r2SCAN ΔSCF on r2SCAN+rVV10 geometries gives an N atom (bonded to 3 C and Al) of intact adsorbed AlH3(NMe3) on bare Rh(111) surface (adsorbed at a surface density of 1.01 × 10¹⁴ per cm²) (remark: its lab check passed, but had no case like this; partly dissociated, with a bond stretched by over 18%; the hole is probably overscreened in this small cell) a N 1s BE (vs. EF, one-point calibration to experiment) of 402.25 eV.
HSE06 ΔSCF on r2SCAN+rVV10 geometries gives an N atom (in C6H20N4Ta; bonded to 2 C and Ta; accepting an H bond from O) of the adsorbed product of the step O-Ta(NMe2)4* + NH3 → O-Ta(NH2)(NMe2)3* + HNMe2 (earlier: Ta(NMe2)5 binds at O-H and loses NMe2 as HNMe2) on α-cristobalite SiO2(101) slab with single (Q3) silanols at a coverage of 4.9 nm⁻² (adsorbed at a surface density of 0.61 × 10¹⁴ per cm²) (remark: its lab check passed, but had no case like this; the product may have lower forms) a binding energy Eb of the nitrogen 1s level with respect to the vacuum level of the surface without adsorbates (calibrated to one measured line) of 404.24 eV.